Computed values

Q: What does DFT-r2SCAN give for an O atom (bonded to 1 In and 2 Ga; 3.74 Å from the defect) at interstitial H (charge -1; as a hydroxyl; nearest metals Ga at 2.3 Å, In at 2.6 Å, Zn at 3.0 Å, Ga at 3.1 Å and In at 3.1 Å) in amorphous InGaZnO4 of low density (4.75 g/cm³) (remark: such values missed their lab check; a learned potential made the glass; metals trap two of the electrons, and in HSE06 such forms are almost never as stable as charge +1)?
A: The NQCC C_Q for ¹⁷O is 5.54 MHz and the EFG asymmetry parameter η is 0.38.